Computed values

the reaction H2O* → OH* + H* on Ir(211) precovered with 1.6 (EtCp) per nm², 1.82 nm² cell; rev-vdW-DF2; O-H bond length in the transition state (breaking bond): 1.37 Å; transition-state imaginary-mode wavenumber with immobile slab atoms, sign dropped: 1115 cm-1; Bader charge on the adsorbate in the transition state (net): -0.20 e; zero-point energy contribution to the forward activation barrier: -0.18 eV